Computed values

Task: estimate the r2SCAN+rVV10 shifted to the HSE06 gap result for PbOsF7 (P-1, No. 2).
Answer: n(589 nm) at 40° from the a axis 1.80, refractive index at 589 nm nearly normal to the ac plane 1.82 and n (λ = 589 nm, E at 29° to c) 1.82

Q: What does r2SCAN+rVV10 shifted to the HSE06 gap give for Ag2SiSe3 (Cmc21, No. 36)?
A: The index of refraction for a-polarized light (589 nm) is 3.04, the refractive index for 589 nm light polarised parallel to the b-axis is 3.03 and the refractive index n_c at 589 nm is 3.19.